Simulation summary

crystal	symmetry	functional	lowest optical phonon at the zone centre (negative if imaginary) [cm⁻¹]
monoclinic PtSn₄S₈Se₂	Cm	PET-MAD-S 1.6+D3(BJ) (machine-learned potential)	36.09